With r²SCAN, we obtain for the Mössbauer signal from 193Ir nuclei in Sr2IrSn6 (space group Amm2) an Ir Mössbauer ΔEQ of -2.14 mm/s, an electric field gradient Vzz at Ir of -13.3 ×10²¹ V/m² and an EFG asymmetry parameter η at the Ir site of 0.53.

With HSE06, we obtain for interstitial S in Cs2Ni3S4 (space group P63/mmc) (remark: further charges may be stable) a trap level Et − Ev (−1/0) of 1.92 eV and a trap depth Ec − Et (−1/0) of 0.46 eV.